Simulation summary

[rev-vdW-DF2] CH3OH adsorbed on Mo(111) (remark: this method missed its lab check on binding energies): adsorption Gibbs free energy ΔG_ads(T, p) at T = 200 °C and p = 10 Pa, harmonic approximation = 0.25 eV, adsorption Gibbs free energy ΔG_ads(T, p) at T = 300 °C and p = 10 Pa, harmonic approximation = 0.48 eV, adsorption Gibbs free energy ΔG_ads(T, p) at T = 400 °C and p = 10 Pa, harmonic approximation = 0.71 eV
[RPBE//rev-vdW-DF2] adsorbed Al(CH₃)Cl₂ on W(110) (remark: the same calculation in rev-vdW-DF2 missed its lab check on binding energies; some starts fell apart, so it may be short-lived): adsorption Gibbs free energy ΔG_ads(T, p) at T = 200 °C and p = 10 Pa, harmonic approximation = -0.03 eV, adsorption Gibbs free energy ΔG_ads(T, p) at T = 300 °C and p = 10 Pa, harmonic approximation = 0.23 eV, adsorption Gibbs free energy ΔG_ads(T, p) at T = 400 °C and p = 10 Pa, harmonic approximation = 0.49 eV
[optB88-vdW//rev-vdW-DF2] Mo(C₆H₆)₂ on Si-terminated tetragonal MoSi₂(112) (remark: the same calculation in rev-vdW-DF2 missed its lab check on binding energies): adsorption Gibbs free energy ΔG_ads(T, p) at T = 200 °C and p = 10 Pa, harmonic approximation = 0.17 eV, adsorption Gibbs free energy ΔG_ads(T, p) at T = 300 °C and p = 10 Pa, harmonic approximation = 0.43 eV, adsorption Gibbs free energy ΔG_ads(T, p) at T = 400 °C and p = 10 Pa, harmonic approximation = 0.68 eV
[rev-vdW-DF2] chd adsorbed on N/Ti-terminated TiN(100), chd: 1,3-cyclohexadiene (remark: this method missed its lab check on binding energies): adsorption Gibbs free energy ΔG_ads(T, p) at T = 200 °C and p = 10 Pa, harmonic approximation = 0.47 eV, adsorption Gibbs free energy ΔG_ads(T, p) at T = 300 °C and p = 10 Pa, harmonic approximation = 0.72 eV, adsorption Gibbs free energy ΔG_ads(T, p) at T = 400 °C and p = 10 Pa, harmonic approximation = 0.97 eV
[r²SCAN+rVV10//rev-vdW-DF2] SiCl4 adsorbed on Ru/Si-terminated CsCl-type RuSi(110) (remark: the same calculation in rev-vdW-DF2 missed its lab check on binding energies): adsorption Gibbs free energy ΔG_ads(T, p) at T = 200 °C and p = 10 Pa, harmonic approximation = 0.64 eV, adsorption Gibbs free energy ΔG_ads(T, p) at T = 300 °C and p = 10 Pa, harmonic approximation = 0.87 eV, adsorption Gibbs free energy ΔG_ads(T, p) at T = 400 °C and p = 10 Pa, harmonic approximation = 1.10 eV
[r²SCAN+rVV10//rev-vdW-DF2] Al(N(CH₃)₂)2(acac) adsorbate on the (Al,Sc)-terminated Al₃Sc(111) slab, acac: acetylacetonate (remark: the same calculation in rev-vdW-DF2 missed its lab check on binding energies): adsorption Gibbs free energy ΔG_ads(T, p) at T = 200 °C and p = 10 Pa, harmonic approximation = -0.58 eV, adsorption Gibbs free energy ΔG_ads(T, p) at T = 300 °C and p = 10 Pa, harmonic approximation = -0.24 eV, adsorption Gibbs free energy ΔG_ads(T, p) at T = 400 °C and p = 10 Pa, harmonic approximation = 0.10 eV
[rev-vdW-DF2] adsorbed HI on Ir(111) (remark: this method missed its lab check on binding energies; some starts fell apart, so it may be short-lived): adsorption Gibbs free energy ΔG_ads(T, p) at T = 200 °C and p = 10 Pa, harmonic approximation = 0.34 eV, adsorption Gibbs free energy ΔG_ads(T, p) at T = 300 °C and p = 10 Pa, harmonic approximation = 0.55 eV, adsorption Gibbs free energy ΔG_ads(T, p) at T = 400 °C and p = 10 Pa, harmonic approximation = 0.76 eV
[r²SCAN+rVV10//rev-vdW-DF2] adsorbed N(CH₃)₃ on Co(0001) (remark: the same calculation in rev-vdW-DF2 missed its lab check on binding energies): adsorption Gibbs free energy ΔG_ads(T, p) at T = 200 °C and p = 10 Pa, harmonic approximation = 0.07 eV, adsorption Gibbs free energy ΔG_ads(T, p) at T = 300 °C and p = 10 Pa, harmonic approximation = 0.32 eV, adsorption Gibbs free energy ΔG_ads(T, p) at T = 400 °C and p = 10 Pa, harmonic approximation = 0.57 eV
[optB88-vdW//rev-vdW-DF2] PF₃(ads) on RuAl(100) with Al termination (remark: the same calculation in rev-vdW-DF2 missed its lab check on binding energies; an adsorbate has partly split; some starts fell apart, so it may be short-lived): adsorption Gibbs free energy ΔG_ads(T, p) at T = 200 °C and p = 10 Pa, harmonic approximation = -0.76 eV, adsorption Gibbs free energy ΔG_ads(T, p) at T = 300 °C and p = 10 Pa, harmonic approximation = -0.52 eV, adsorption Gibbs free energy ΔG_ads(T, p) at T = 400 °C and p = 10 Pa, harmonic approximation = -0.29 eV
[r²SCAN+rVV10//rev-vdW-DF2] adsorbed CH₃CHCH₂ on Ru(101̄1) (remark: the same calculation in rev-vdW-DF2 missed its lab check on binding energies): adsorption Gibbs free energy ΔG_ads(T, p) at T = 200 °C and p = 10 Pa, harmonic approximation = -0.66 eV, adsorption Gibbs free energy ΔG_ads(T, p) at T = 300 °C and p = 10 Pa, harmonic approximation = -0.39 eV, adsorption Gibbs free energy ΔG_ads(T, p) at T = 400 °C and p = 10 Pa, harmonic approximation = -0.12 eV
[optB88-vdW//rev-vdW-DF2] Si₂Cl₆ bound to the Si-terminated (210) face of HfSi (unit cell with b < c < a) (remark: the same calculation in rev-vdW-DF2 missed its lab check on binding energies; a pose with a barely broken bond is lower; some starts fell apart, so it may be short-lived): adsorption Gibbs free energy ΔG_ads(T, p) at T = 200 °C and p = 10 Pa, harmonic approximation = -0.32 eV, adsorption Gibbs free energy ΔG_ads(T, p) at T = 300 °C and p = 10 Pa, harmonic approximation = -0.05 eV, adsorption Gibbs free energy ΔG_ads(T, p) at T = 400 °C and p = 10 Pa, harmonic approximation = 0.22 eV
[optB88-vdW//rev-vdW-DF2] Ni(iPr-dad)2 adsorbed on Si-terminated NiSi2(111), iPr-dad: 1,4-diisopropyl-1,4-diazabutadiene (remark: the same calculation in rev-vdW-DF2 missed its lab check on binding energies): adsorption Gibbs free energy ΔG_ads(T, p) at T = 200 °C and p = 10 Pa, harmonic approximation = 0.00 eV, adsorption Gibbs free energy ΔG_ads(T, p) at T = 300 °C and p = 10 Pa, harmonic approximation = 0.30 eV, adsorption Gibbs free energy ΔG_ads(T, p) at T = 400 °C and p = 10 Pa, harmonic approximation = 0.59 eV